Computed values

[HSE06 on r2SCAN+rVV10 geometries] Sn-doped monoclinic Hf₀.₅Zr₀.₅O₂ (P21/c) with 6.25% of cation sites doped and uncompensated O vacancies on 1.56% of O sites, fully relaxed, single Hf₁₅Zr₁₅Sn₂O₆₃ SQS (remark: not checked against measurements): calculated bandgap energy (counting any defect levels) = 3.56 eV
[transition-state theory on rev-vdW-DF2//r2SCAN+rVV10] Cu₂O(100) with 5.6 bridging OH per 100 Å² (model for the native oxide on copper), reaction BuPO3H2 → O2P(OH)Bu* + H* (by O-H scission; BuPO3H2 = butylphosphonic acid), at a gas pressure of 10 Pa, in a 1.43 nm² simulation cell (remark: this method missed its lab check on sticking probabilities; a lower path may exist; the product can fall back, so it assumes a further step that takes 1 s; with estimated vibrations): log10(r_net / s⁻¹) per site at 150 °C, competing reactions neglected = -0.2, log10(r_net / s⁻¹) per site at 250 °C, competing reactions neglected = -3.3, log10(r_net / s⁻¹) per site at 350 °C, competing reactions neglected = -5.5, log10(r_net / s⁻¹) per site at 450 °C, competing reactions neglected = -7.0
[optB88-vdW//rev-vdW-DF2] the reaction cyclo[CH2CHCHCHCH2CHCHCH]* + O* → cyclo[CCHCH2CHCHCHCH2CH]* + OH* on Rh(111) (remark: the same calculation in rev-vdW-DF2 missed its lab check): ETS − EIS, with the reactants adsorbed separately as the initial state = 1.61 eV
[r2SCAN] β-silicon nitride, Rh_Si, N↑ − N↓ equivalent to 0 μB at q = +1 and 1 μB at q = 0 (remark: such barriers missed their lab check, and real ones can be far lower): classical barrier to hole trapping by the defect in charge state 0, from configuration-coordinate curves = 0.01 eV, hole capture barrier from Marcus theory (initial charge state 0) = 0.00 eV
[PBE0-D3(BJ)//ωB97X-D3(BJ)] dissociative ionization of gaseous GeH₃ into GeH₂ + H⁺ + 2 e⁻ by electron impact (remark: not checked against measurements): reaction threshold energy from thermochemistry at 0 K = 16.09 eV
[transition-state theory on r2SCAN+rVV10] bare W(110), MoCl5 adsorbed on a full inhibitor layer of trimethoxy(phenyl)silane (bound by SiPh(OMe)3 → SiC9H13O3* + ½ H2; 1.3 per nm²), 1.48 nm² cell (remark: not checked against measurements; with estimated vibrations): activation energy of non-dissociative desorption at 400 °C (Arrhenius) = 3.72 eV, log10 of the prefactor of molecular desorption in s⁻¹ at 400 °C = 18.7, log10 of the molecular desorption rate constant in s⁻¹ at 250 °C = -17.2, log10 of the molecular desorption rate constant in s⁻¹ at 400 °C = -9.2, log10 of the molecular desorption rate constant in s⁻¹ at 550 °C = -4.1
[rev-vdW-DF2] an adatom of Ti on free-standing monolayer 1T-PtS2 (remark: the same atoms are lower as another defect; not checked against measurements): neutral formation energy referenced to hcp Ti = -0.03 eV
[r2SCAN+rVV10//rev-vdW-DF2] atomic Cl adsorbed on Si-terminated Mo5Si3(110) (remark: the same calculation in rev-vdW-DF2 missed its lab check): adsorption energy, with more negative values meaning stronger binding = -3.95 eV, formation energy referenced to gas-phase HCl and H₂ = -1.68 eV
[r2SCAN+rVV10] AlN(101̄0) surface with each top-layer Al capped by one NH₂ and each top-layer N by one H, band of the C-H stretch of CH2 bonded to C and N (the highest in wavenumber of 3 such; one mode per cell) at the reacting site after the step N-H* + Hf(NEtMe)4 → N-Hf(NEtMe)3* + HNEtMe, 0.9 nm² surface cell (remark: noisy force constants; the product may have lower forms): Cartesian interatomic force constant along the bond = 27.8 eV/Å²
[r2SCAN] interfacial B at coincident Mo(001)/TiN(001), optimal segregation site, A = 0.79 nm² per solute, coincidence lattice of 8:9 surface meshes, azimuthal rotation 45°, TiN strained by -0.7% and -0.7% (remark: an idealized interface, with no sites tried inside the TiN): minimum B-Ti distance from the solute = 2.49 Å, minimum B-Mo distance from the solute = 2.49 Å, Bader charge on the B solute atom = -1.15 e, V_Vor(B solute) = 13.1 Å3
[ωB97M-V//ωB97X-D3(BJ)] gaseous GeH2(CO), name: carbonyldihydridogermanium: Ge 4p AO contribution to the ionized MO (vertical ionization) = 54 %, Ge 4s AO contribution to the ionized MO (vertical ionization) = 20 %, H 1s AO contribution to the ionized MO (vertical ionization) = 14 %, C 2p AO contribution to the ionized MO (vertical ionization) = 5 %, O 2p AO contribution to the ionized MO (vertical ionization) = 4 %, hole-orbital RMS radius (vertical ionisation) = 1.7 Å
[r2SCAN] Si2N2O [Cmc21], O on N's site, charge -1, C1 symmetry: d_min(O–Si) at the defect = 1.585 Å, total magnetic moment (spin contribution) = 0 μB